DFT results

PbSnCdCa4 (space group R-3m), superlattice, 2/2 stacking by WC -> density of states within about 0.4 eV of the Fermi level 0.273 states/eV per atom
SnGaPtBaGe (space group Aem2), superlattice, 1/1 stacking by DFT (r2SCAN) -> density of states within about 0.4 eV of the Fermi level 0.340 states/eV per atom